Computed values

SevenNet-0 (machine-learned potential) gives MgCdZn4O6 [P3m1] a G$_H$ of 32.97 GPa, a Young's modulus E in the Hill approximation of 90.53 GPa, a single-crystal elastic constant C11 of 174.2 GPa, a single-crystal elastic constant C12 of 90.34 GPa, a single-crystal elastic constant C13 of 82.93 GPa and a single-crystal elastic constant C33 of 209.5 GPa.
PET-OMat-S (machine-learned potential) gives Ge$_3$PbSi$_2$ [Cm] a G$_H$ of 31.86 GPa and a Young's modulus E in the Hill approximation of 79.55 GPa.